## NbF₂Cl → NbFCl + F (gas phase)
ωB97M-V//ωB97X-D3(BJ) results
remark: not checked against measurements
bond dissociation energy at 0 K: 5.92 eV

## BBr₂ → BBr + Br (gas phase)
ωB97M-V//ωB97X-D3(BJ) results
remark: not checked against measurements
bond dissociation energy at 0 K: 2.62 eV

## gas-phase dissociation MoCl4(OiPr) → MoCl3(OiPr) + Cl
ωB97M-V//ωB97X-D3(BJ) results
remark: not checked against measurements
bond dissociation energy at 0 K: 2.29 eV

## reaction HNO₃(g) → NO₂(g) + OH(g), parent molecule: nitric acid
CCSD(T)//ωB97X-D3(BJ) results
remark: not checked against measurements
bond dissociation energy at 0 K: 2.03 eV

## CoBr₂ → CoBr + Br (gas phase)
r2SCAN-D4//ωB97X-D3(BJ) results
remark: not checked against measurements
bond dissociation energy at 0 K: 3.75 eV

## the gas-phase dissociation Ta(NtBu)(NMe2)2 → Ta(NtBu)(NMe2) + NMe2
ωB97M-V//ωB97X-D3(BJ) results
remark: not checked against measurements
bond dissociation energy at 0 K: 3.93 eV

## gas-phase dissociation Mg(OH)(OMe) → Mg(OH) + OCH3
CCSD(T)//ωB97X-D3(BJ) results
remark: not checked against measurements
bond dissociation energy at 0 K: 4.17 eV

## gas-phase dissociation ZnEt(OMe) → ZnEt + OCH3
B2GP-PLYP-D3(BJ)//ωB97X-D3(BJ) results
remark: not checked against measurements
bond dissociation energy at 0 K: 3.66 eV